First-principles data

Task: estimate the r2SCAN meta-GGA result for a chlorine interstitial (Cl_i) in PtAl2 (space group Fm-3m, cubic) (Cl takes a site of Pt and pushes that atom out, under 1 bar each of HCl and H2, if no compound forms) (remark: not checked against measurements; the lowest interstitial has a host atom off its site, which may take a high barrier to reach; in the undisturbed crystal it would dissolve less, bind to vacancies much more strongly and perhaps move faster).
Answer: log10 of the chlorine solubility (atoms per host atom) at 100 °C -22.4, log10 of the chlorine solubility (atoms per host atom) at 400 °C -14.1 and log10 of the chlorine solubility (atoms per host atom) at 800 °C -10.2

Task: estimate the RPBE result for Cl trapped at a vacancy in Fe (space group Im-3m) (ferromagnetic, vacancies in equilibrium, under 1 bar of Cl2, if no compound forms) (remark: not checked against measurements).
Answer: log10 of the chlorine solubility (atoms per host atom) at 100 °C -38.7, log10 of the chlorine solubility (atoms per host atom) at 400 °C -22.6 and log10 of the chlorine solubility (atoms per host atom) at 800 °C -15.1

Q: What does RPBE on rescaled r²SCAN geometries give for a chlorine interstitial (Cl_i) in HfN (space group Fm-3m, cubic) (Cl takes a site of N and pushes that atom out, under 1 bar each of HCl and H2, if no compound forms) (remark: not checked against measurements; the small cell strains the interstitial, raising its energy)?
A: The log10 of the chlorine solubility (atoms per host atom) at 100 °C is -117.6, the log10 of the chlorine solubility (atoms per host atom) at 400 °C is -67.4 and the log10 of the chlorine solubility (atoms per host atom) at 800 °C is -44.0.